DFT results

Calculations on NaGaTe2 (R3m) with optB88-vdW yield an E_f of -0.4 eV atom⁻¹.